First-principles data

Calculations on Ca₂PdAu₃In₂ (P3m1) with r2SCAN yield a near-Fermi-level density of states (DOS, window half-width ≈ 0.2 eV) of 0.454 states/eV per atom.
Calculations on BaCuSO (Pmmm) (+1.5% uniaxial strain along [001], other dimensions held) with PBEsol yield a near-Fermi-level density of states (DOS, window half-width ≈ 0.2 eV) of 0.428 states/eV per atom and an average vF of 4.238 10⁵ m/s.
With PBEsol+SOC, we obtain for CoNi (C2/m) a near-Fermi-level density of states (DOS, window half-width ≈ 0.2 eV) of 1.112 states/eV per atom, a largest atomic spin magnetic moment of 1.678 Bohr magnetons and a largest orbital moment magnitude on any atom of 0.071 Bohr magnetons. Experimentally, CoNi (Fm-3m) has an ordered moment of 1.8 μB (for Co, neutron diffraction).
Calculations on Sn₄C₅ (C2/m) (using the Sn₄N₅ cell parameters) with WC yield a near-Fermi-level density of states (DOS, window half-width ≈ 0.2 eV) of 0.533 states/eV per atom.
Calculations on Pt6GaSn (Fm-3m) (at 12 GPa) with LDA yield a near-Fermi-level density of states (DOS, window half-width ≈ 0.2 eV) of 0.467 states/eV per atom.
Calculations on CuZnGa₂ (Cmcm) (-3% (010) biaxial strain) with optB88-vdW yield a near-Fermi-level density of states (DOS, window half-width ≈ 0.2 eV) of 0.260 states/eV per atom.
With HSE06, we obtain for Ta4VMn5 (P4/mmm) (+2% biaxial strain in the (001) plane, other dimensions held) a near-Fermi-level density of states (DOS, window half-width ≈ 0.2 eV) of 0.187 states/eV per atom, an E(ε) − E(0) of 21.07 meV per atom and a direction-averaged in-plane stress σip (positive for tension) of 11.73 GPa.
With HSE06, we obtain for Ta₄SnC₂As (P6̄m2) (+0.8% (0001) biaxial strain) a near-Fermi-level density of states (DOS, window half-width ≈ 0.2 eV) of 0.274 states/eV per atom, an E(ε) − E(0) of 1.514 meV per atom and a direction-averaged in-plane stress σip (positive for tension) of 2.279 GPa.